First-principles data

Task: estimate the ωB97M-V/SMD//B3LYP-D4 result for the aqueous cleavage of the Si-N bond of SiF3-NHSiH3 (a cluster model of silicon nitride) by H3PO4 with H3O⁺ (3 further explicit waters, etchant at 1 mol/L, its parts already together, associative path) (remark: this method missed its lab check; the change with temperature is unreliable; ωB97M-V's Si-N barriers are far below those from measured etch rates).
Answer: Gibbs free energy barrier at 160 °C (largest rise from the reactants or any preceding minimum) 70.5 kJ mol⁻¹ and common logarithm of the transition-state theory (TST) rate per bond per second with 1 molar pre-associated etchant at 160 °C 4.5